## α-cristobalite SiO2(101) with 4.9 Si-H per nm², O atom (in HO2; bonded to H and O) of reacted O2 (turned into HO2 (with H from the slab, on Si)), coverage 0.61 per nm²
r2SCAN+rVV10 results
remark: other products may be lower
bond length O-H: 0.97 Å
bond length O-O: 1.47 Å
height above the adsorbate-free surface's top heavy atom: 1.4 Å

## ZrO2(-111) (monoclinic, hydroxylated, bridging OH at 4.5 nm⁻²), surface O atom (bonded to H and Zr; accepting an H bond from O; 0.3 Å above the adsorbate-free surface's top heavy atom) beside intact adsorbed H2O, coverage 0.75 per nm²
r2SCAN+rVV10 results
remark: a bond of the surface opens
bond length O-H: 0.96 Å
bond length O-Zr: 2.11 Å
hydrogen-bond length from H to its acceptor (accepted from O): 1.48 Å